DFT results

a free-standing (100) film of 8 cation layers cut from tetragonal (P42/nmc) Hf0.5Zr0.5O2, indexed on a 3.6 × 3.6 × 5.2 Å cell, Hf and Zr in alternate planes, with 1 H2O taken up on each face per 37 Å² cell by r²SCAN+rVV10 (remark: not checked against measurements; it may have no barrier to the lower form; sensitive to the arrangement of H; only metastable) -> avg. O bond length (O CN = 3, lower-E_vac side) 2.10 angstrom, avg. O Bader charge (bound to 3 cations, lower-E_vac face) -1.31 e, mean bond distance of OH attached to 1 cation on the side with the lower vacuum level 2.01 angstrom, ⟨q_Bader⟩ for OH coordinated by 1 cation on the lower-E_vac surface -0.68 e, average bond length of OH bonded to 2 cations on the surface with the lower vacuum level 2.22 angstrom, atoms-in-molecules (AIM) charge averaged over OH species bonded to 2 cations on the face with the lower-lying vacuum level -0.71 e